otherwise H-passivated Si(001)-2×1 surface, reaction CH3* + H* → CH4(g) (recombinative desorption) at the two atoms of one dimer (Ge-CH3 and Ge-H), in-plane supercell area 2.36 nm² by r²SCAN+rVV10 => E_ZPE(TS) − E_ZPE(initial state) -0.10 eV, zero-point energy correction to the reaction energy to the separated products 0.01 eV
densified form of amorphous SiO2, one CO molecule by transition-state theory on PBE0-D3(BJ) on r²SCAN+rVV10 geometries (remark: not checked against measurements; the glass is a bond-switching model; uncertain by an order of magnitude or more; a real film may be far more permeable) => log10 P (P in mol m⁻¹ s⁻¹ Pa⁻¹, dilute gas, 25 °C, median of 5 cells) -49.6, log10 P (P in mol m⁻¹ s⁻¹ Pa⁻¹, dilute gas, 200 °C, median of 5 cells) -37.2, log10 P (P in mol m⁻¹ s⁻¹ Pa⁻¹, dilute gas, 400 °C, median of 5 cells) -30.8, log10 P (P in mol m⁻¹ s⁻¹ Pa⁻¹, dilute gas, 900 °C, median of 5 cells) -24.3
gas-phase dissociation PdCl2(PMe3) → PdCl2 + PMe3 by r²SCAN-D4//ωB97X-D3(BJ) (remark: not checked against measurements) => 0 K bond dissociation energy 3.12 eV
bare Mo(110) slab, S atom (in CH3OS; bonded to O and C, and to 2 Mo of the surface) of reacted MeSO3H (split into CH3OS (on Mo), O (on Mo) and OH (on Mo)), adsorbate coverage of 0.89 per nm² by r²SCAN ΔSCF on r²SCAN+rVV10 geometries (remark: its lab check passed, but had no case like this; other products may be lower) => BE(S 2p3/2) relative to the Fermi edge with single-line experimental calibration 164.38 eV
gas-phase reaction TaF2 → TaF + F by a collision-limit estimate on ωB97M-V//PBE0-D3(BJ) (remark: not checked against measurements; a ground state's spin is unsure; spin-orbit coupling is treated only roughly) => upper-limit estimate of log10(k_∞ / s⁻¹) at T = 200 °C -54.3, upper-limit estimate of log10(k_∞ / s⁻¹) at T = 300 °C -42.0, upper-limit estimate of log10(k_∞ / s⁻¹) at T = 400 °C -33.4
diamond cubic Si [Fd-3m], interstitial Zr, in its lowest form at each charge by DFT-HSE06 (remark: the spin is unsure) => Fermi level above E_V at which the stable charge state changes between +1 and 0, for a hydrostatic volume change of -1.5% 0.826 eV, Fermi level above E_V at which the stable charge state changes between +1 and 0, for a hydrostatic volume change of +1.5% 0.875 eV, (+1/0) transition level above the valence band maximum under -2% biaxial (001) in-plane strain, for the lowest-energy orientation 0.668 eV, (+1/0) transition level above the valence band maximum under +2% biaxial (001) in-plane strain, for the lowest-energy orientation 0.657 eV, CTL (+1/0) from the valence band edge at -1% strain, [110] uniaxial loading, most favourable orientation 0.758 eV, CTL (+1/0) from the valence band edge at +1% strain, [110] uniaxial loading, most favourable orientation 0.812 eV
amorphous BN with sp² bonding, one NH3 molecule, at rest in the deepest energy well of a single cell, centered 2.39 Å from the closest atom of the undisturbed matrix, with a closest contact of 1.55 Å between N and B by r²SCAN+rVV10 (remark: the glass is a bond-switching model; bonds of the glass change; for the intact gas, which may also react with the glass; counted from a lower form of the glass) => 7th highest harmonic frequency from the guest-only partial Hessian 990 cm⁻¹, 8th highest harmonic frequency from the guest-only partial Hessian 920 cm⁻¹, 9th highest harmonic frequency from the guest-only partial Hessian 610 cm⁻¹, 10th highest harmonic frequency from the guest-only partial Hessian 470 cm⁻¹, 11th highest harmonic frequency from the guest-only partial Hessian 300 cm⁻¹, 12th highest harmonic frequency from the guest-only partial Hessian 300 cm⁻¹
Ge-I, selenium at a substitutional site, defect conc. 1E20/cm³, charge 0 by HSE06 (partly with r²SCAN force constants) + T-matrix and Boltzmann transport (remark: the same calculation in r2SCAN missed its lab check; rough, as its electronic state depends on the k-points; the force constants are rough) => lattice thermal conductivity at 300 K with a boundary scattering length of 20 nm 6.92 W/m-K, lattice thermal conductivity at 300 K with a boundary scattering length of 100 nm 12.9 W/m-K, lattice thermal conductivity at 300 K with a boundary scattering length of 1000 nm 20.6 W/m-K
SiO2/Si0.75Ge0.25(001) strained to Si, Si atom (bonded to 4 O at 1.60 to 1.63 Å; 1.1 Å into the amorphous SiO2 from the interface) in a stack by PBEsol ΔSCF on HSE06 geometries (remark: atoms' shifts narrowly missed their lab check; one small model of the interface; the alloy is an ordered stand-in; the frozen core made Si's shifts 12% too large in test molecules; includes this model's interface dipole) => Si 2p CLS vs. mean BE inside Si0.75Ge0.25 3.34 eV, initial-state contribution to the Si 2p core-level shift relative to the mean line inside the Si0.75Ge0.25 1.46 eV, electronic relaxation contribution to the Si 2p BE shift from the average over interior silicon atoms of the Si0.75Ge0.25 1.88 eV
gas-phase dissociative electron attachment e⁻ + 1,3,5-C6H3F3 → C6H3F2⁻ (SMILES Fc1c[c]cc(F)c1) + F, parent molecule: 1,3,5-trifluorobenzene by ωB97M-V//ωB97X-D3(BJ) (remark: not checked against measurements) => thermochemical reaction threshold ΔE(0 K) 3.80 eV
pyridine adsorbed on bare β-Ga2O3(010), coverage 0.73 per nm², intact by r²SCAN+rVV10 (remark: the surface is metastable, as it has a lower form) => minimum N-Ga distance between adsorbate N and surface Ga 2.02 Å, maximum adsorption-induced C–N bond length change 0.018 Å
splitting of chemisorbed SiClI2 into adsorbed SiI2 and a chlorine adatom on Si-terminated NiSi2(111) by harmonic transition-state theory on optB88-vdW//rev-vdW-DF2 (remark: the same calculation in rev-vdW-DF2 missed its lab check on barriers; a reactant or product has no intact minimum) => log10 of the forward rate constant in s⁻¹ at 200 °C 5.5, log10 of the forward rate constant in s⁻¹ at 300 °C 6.8, log10 of the forward rate constant in s⁻¹ at 400 °C 7.7
gas-phase reaction Hf(MeCp)Et3 → Hf(MeCp)HEt2 + C2H4 by ωB97M(2)//PBE0-D3(BJ) (remark: not checked against measurements) => ΔH(298 K) of reaction 116.8 kJ mol⁻¹
O vacancy in TaC(001)/m-HfO2(001)/TaC(001), distance to the outermost electrode plane 6.3 Å, interface 1, in HfO2 (monoclinic), coordination 3 Hf, sheet density 7.5×10¹³ cm⁻² by DFT-r2SCAN (remark: one site in one model) => equilibrium defect charge state at the electrode's Fermi level 0.00 e, defect-to-electrode electron transfer (Bader charge analysis) -0.01, shortest distance between Hf atoms across the vacancy 3.32 Å
clean (001) surface of C54-phase TiSi2 compared with an amorphous SiO2 surface bearing 4.1 OH/nm², initial uptake of MoCl5 with no inhibitor, precursor pressure at the surface 10 Pa by transition-state theory on r²SCAN+rVV10 (no better than guessing on published processes) (remark: this method missed its lab check on sticking probabilities; first steps on ideal surfaces, not a film's selectivity; one patch of a glass that a learned potential made; the slab has a lower form; this approach missed its lab check on selectivity; uptake on SiO2 may be too low; uptake on TiSi2(001) may be too high) => log10 of the uptake rate ratio, TiSi2(001) versus SiO2, 250 °C 1.0, log10 of the uptake rate ratio, TiSi2(001) versus SiO2, 400 °C 1.8, log10 of the uptake rate ratio, TiSi2(001) versus SiO2, 550 °C 2.2
Mo–Xe pair (neutral atoms, isolated), CM-frame energies, classical scattering off the repulsive wall of the lowest electronic state found by scalar-relativistic CCSD(T) (remark: not checked against measurements; less sure, as one determinant describes the pair poorly) => diffusion cross section at 100 eV 5.80 Å², diffusion cross section at 300 eV 3.63 Å², diffusion cross section at 1000 eV 1.96 Å², diffusion cross section at 3000 eV 1.06 Å²
β-Si3N4 [P63/m, no. 176], arsenic-for-silicon substitution, total spin moment of 1 μB in the -4 charge state and 0 μB in the -5 charge state by DD-r²SCAN (remark: it has rearranged away from the named sites; one charge is never the lowest (negative U); an unsure charge correction) => transition level (4-/5-) above E_v 6.06 eV, transition level (4-/5-) below E_c 0.89 eV
gas-phase ion-pair formation e⁻ + Zn(allyl)Cl → Zn(allyl)⁺ + Cl⁻ + e⁻ by CCSD(T)//ωB97X-D3(BJ) (remark: not checked against measurements) => thermochemical reaction threshold ΔE(0 K) 8.05 eV
monoclinic ZrO2 [P21/c], Li on Zr's site, in the growth that favours it most, with chemical potentials relative to the elements of -2.71 eV for Li and -9.04 eV for Zr by r²SCAN with HSE06 band edges (remark: not checked against measurements) => charge-state +1 formation energy (E_F at the VB maximum) 3.01 eV, charge-state 0 formation energy (E_F at the VB maximum) 4.39 eV, charge-state -1 formation energy (E_F at the VB maximum) 5.87 eV
amorphous indium gallium oxide with an atomic In:Ga ratio of 2:1, Ga atom (bonded to 4 O; 3.58 Å from the defect) at an O vacancy (charge 0; the missing O was bonded to 3 In and 1 Ga; nearest metals In at 1.7 Å, In at 2.0 Å, Ga at 2.2 Å, In at 2.7 Å and Ga at 3.3 Å) by HSE06 on r²SCAN geometries (remark: such values missed their lab check; a learned potential made the glass; includes a lasting rearrangement of the glass) => ⁷¹Ga QCC (C_Q) 23.6 MHz
Ru–Bi pair (neutral atoms, isolated), ΔE = E_pair − ΣE_atom, lowest electronic state identified by scalar-relativistic r²SCAN (remark: not checked against measurements; lacks spin-orbit coupling, which matters here) => two-body interaction energy at 2 Å separation 1.381 eV, two-body interaction energy at 2.2 Å separation -1.125 eV, two-body interaction energy at 2.4 Å separation -1.871 eV
zinc-blende AlN doped with 18.8% Ca on the cation sublattice and compensated by 6.25% vacancies on the N sublattice, zero pressure, one Al39Ca9N45 SQS by HSE06 on r²SCAN+rVV10 geometries (remark: not checked against measurements) => valence band offset relative to the wurtzite phase (anion-aligned) 0.00 eV, conduction band minimum relative to that of the wurtzite phase, anion-aligned 0.50 eV
vapor-phase In(AsH3) splitting into one indium atom and AsH3 by r²SCAN-D4//ωB97X-D3(BJ) (remark: not checked against measurements) => 0 K bond dissociation energy 0.12 eV
cubic RuAl [Pm-3m, no. 221], unsupported Ø 0.57 nm nanowire with [110] axial orientation, made, longitudinal transport at 300 K, one 8-atom Al4Ru4 unit per period by DFT-r2SCAN (remark: not checked against measurements; magnetic here, unlike the bulk, perhaps spuriously; functionals differ widely on its moments; its moments gain little, and may vanish with more k-points) => conductance in the ballistic limit 2.81 G₀, Sharvin conductance per unit cross section G_Sh/A 0.865 ×10¹⁵ S/m², bulk-normalized ballistic conductance per area 0.635, conductivity normalised by its bulk value at the same constant τ 0.389, majority-spin ballistic conductance fraction G_maj/(G_maj + G_min) 64 %